PBEsol ΔSCF on r2SCAN+rVV10 geometries run on TiN(111), with a full layer of NH in the places of the next N, surface N atom (bonded to 3 Ti, and to Al of the adsorbate; level with the adsorbate-free surface's top heavy atom) beside the adsorbed product of the step N-H* + AlMe3 → N-AlMe2* + CH4, coverage 1.08 per nm² (remark: its lab check passed, but had no case like this; an idealized termination; the product may have lower forms) finished: EB(N 1s) (EF = 0, calibrated to one experimental line) = 396.11 eV, nitrogen 1s core-electron binding energy shift (ΔCEBE) from the same level in the substrate = -1.32 eV